First-principles data

- alumina [R3m], (11-20) slab, 6.0-Å-thick slab: AM05 electron affinity 2.7 eV [measured: Al2O3 (phase not stated): electron affinity 1.35 eV]
- wurtzite aluminum nitride [P6_3mc], (10-10) slab, 16.2-Å-thick slab: r2SCAN electron affinity 2.6 eV [measured: AlN (P63mc): electron affinity 1.9 eV]